| crystal | symmetry | system | theory | result |
|---|---|---|---|---|
| Ni2AlSb(110) slab | No. 25 | film thickness 7.2 Å | DFT-PBE | surface energy 0.61 J/m2 |
| RuIr(11-20) slab | No. 187 | film thickness 8.2 Å | DFT-PBEsol | work function 4.88 eV |
| Sn2STe | R-3m | (11-20) surface, 4.3 Å film | PW91 | calculated smallest direct gap 1.347 eV |
| r-BN | - | 2D sheet, layer count 1 | DFT (LDA) | cleavage energy 0.32 J/m2 |